{"compound": "gaseous OsO4", "system": "name: osmium tetroxide", "method": "ωB97X-D3(BJ)", "Os-O distance (center to ligand) [Å]": 1.685, "smallest O-Os-O angle [degrees]": 109, "largest O-Os-O angle [degrees]": 110}
{"compound": "H-free a-SiO_xC_y with 9 at.% C (cell composition Si42C10O64)", "system": "reaction Si-C + H2 → Si-H + H-C of one molecule with one Si-C bond, at one 1.89 Å bond picked as typical, with the attacked Si bonded to 3 O and 1 C, and the leaving C to 4 Si at angles of 107°, 114° and 117° to the bond, before the molecule comes", "method": "r2SCAN+rVV10", "remark": "the glass is a bond-switching model", "Bader charge of the attacked Si [e]": 3.14, "Bader charge of the leaving C [e]": -2.74}
{"compound": "gas-phase dissociative electron attachment e⁻ + nPrOH → CH3CH2CHOH + H⁻", "system": "parent molecule: 1-propanol", "method": "r2SCAN-D4//ωB97X-D3(BJ)", "remark": "not checked against measurements", "thermochemical threshold energy at 0 K [eV]": 3.10}
{"compound": "SiH3Cl* → SiH3* + Cl* on the Si-terminated tetragonal WSi2(112) surface", "method": "harmonic transition-state theory on optB88-vdW//rev-vdW-DF2", "remark": "the same calculation in rev-vdW-DF2 missed its lab check on barriers", "log10 of the forward rate constant in s⁻¹ (200 °C)": 7.9, "log10 of the forward rate constant in s⁻¹ (300 °C)": 8.5, "log10 of the forward rate constant in s⁻¹ (400 °C)": 8.9, "log10 of the backward rate constant in s⁻¹ (300 °C, per site at unit coverages)": -2.3, "log10 of the reaction probability per collision from the gas (300 °C)": -3.3}
{"compound": "the gas-phase dissociative electron attachment e⁻ + WCp2 → WCp + Cp⁻", "method": "B2GP-PLYP-D3(BJ)//ωB97X-D3(BJ)", "remark": "not checked against measurements; a ground state's spin is unsure; a structure keeps a stray imaginary mode", "thermochemical threshold energy at 0 K [eV]": 4.27}
{"compound": "Rh(111) with an adatom", "system": "reaction Rh(hfac)3* → Rh(hfac)3(g) at the added Rh atom (originally bonded to 3 Rh), 1.55 nm² surface cell", "method": "RPBE//r2SCAN+rVV10", "remark": "not checked against measurements; a state may be metastable; crowded by its periodic images; its electronic state is in doubt; r2SCAN+rVV10's magnetism here may be an artefact", "desorption energy of the etch product [eV]": -1.98}
{"compound": "bare TiN(100)", "system": "WCl5 adsorbed on a full inhibitor layer of butanethiol (bound by BuSH → C4H9S* + ½ H2; 5.6 per nm²), 1.78 nm² cell, gas at 10 Pa", "method": "transition-state theory on optB88-vdW//r2SCAN+rVV10", "remark": "not checked against measurements; the reference layer relaxed to a lower form; with estimated vibrations", "log10 of the equilibrium fractional coverage by the intact molecule, ignoring reactions (400 °C)": -8.5}
{"compound": "3C-SiC crystal (F-43m) with 1.5×10²¹ indium atoms per cubic centimeter incorporated on 3.12% of its carbon sites", "system": "without spin-orbit coupling, periodic arrangement of neutral dopant atoms, undoped bulk r2SCAN cell dimensions", "method": "HSE06 on r2SCAN geometries", "remark": "not checked against measurements; one dopant per cell can't show mixed charge states", "number of free carriers per dopant in the host's bands": 0.00}
{"compound": "the gas-phase dissociative electron attachment e⁻ + V(NH2)4 → V(NH2)3 + NH2⁻", "method": "CCSD(T)//ωB97X-D3(BJ)", "remark": "not checked against measurements; some of this molecule's thresholds have a large triples correction", "thermochemical threshold energy at 0 K [eV]": 2.73}
{"compound": "BCl3 on AlN(0001), top Al atoms three-quarters NH2-terminated and one-quarter NH3-terminated", "system": "molecularly adsorbed at 1.00 per nm²", "method": "r2SCAN+rVV10", "remark": "the slab has an unscreened polarization field", "deformation energy of the surface [eV]": 1.15, "deformation energy of the adsorbate [eV]": 2.07, "interaction energy of the deformed adsorbate and surface [eV]": -4.14, "nonlocal dispersion term of the adsorption energy [eV]": -0.36, "zero-point energy change on adsorption [eV]": 0.03, "highest harmonic wavenumber of the adsorbate [cm-1]": 854}
{"compound": "polar Pca2₁ phase of HfO2 with 3.12 cat.% Mg and compensating vacancies on 1.56% of O sites", "system": "(111) film, equibiaxial strain +1%, one SQS realization (Hf31MgO63), lowest unconstrained path found for polarization switching in 32 f.u.", "method": "LDA", "remark": "not checked against measurements", "switching barrier [meV per formula unit]": 54.4}
{"compound": "CrB-type YSi", "system": "(001) single crystal, transport along [100], fully diffuse surface scattering (p = 0)", "method": "r2SCAN + a Boltzmann size-effect model", "remark": "not checked against measurements; its bulk resistivity comes from a calculation that missed its lab check", "square-wire resistivity at 295 K (5 nm wide) [μΩ cm]": 223, "square-wire resistivity at 295 K (10 nm wide) [μΩ cm]": 146, "square-wire resistivity at 295 K (20 nm wide) [μΩ cm]": 108}
{"compound": "elementary step NH2NH* → NH2* + NH* on HfN(100) with mixed Hf/N termination", "method": "r2SCAN+rVV10//rev-vdW-DF2", "remark": "the same calculation in rev-vdW-DF2 missed its lab check; the program warned about an electronic state", "activation barrier from the adsorbed reactant [eV]": 0.71}
{"compound": "a single Mo adatom on Cu(100) with Mn in a quarter of its top layer", "method": "r2SCAN+rVV10", "remark": "this method missed its lab check on metal adatoms; functionals disagree on its spin; the added element's arrangement is assumed", "adsorption energy from the free atom (negative if bound) [eV]": -2.942}
{"compound": "gaseous (CH3)2NC(N)NCH(CH3)2", "method": "ωB97M-V//ωB97X-D3(BJ)", "remark": "not checked against measurements", "adiabatic electron affinity [eV]": 1.92}
{"compound": "CHCNH2(ads) → CCNH2(ads) + H(ads) on the Co(0001) surface", "method": "rev-vdW-DF2", "remark": "this method missed its lab check", "activation barrier from the adsorbed reactant [eV]": 0.89, "energy of the transition state relative to the gas-phase reactant [eV]": -2.24}